A dilute Te dopant in Nb2Mo2C3 (C2/m, #12) was studied in r²SCAN, where its dilute heat of solution of Te equals 4.62 eV, its solution enthalpy ΔH_sol of Te at the solid solubility limit equals 5.09 eV and its volume change per Te solute atom equals 7.9 Å3.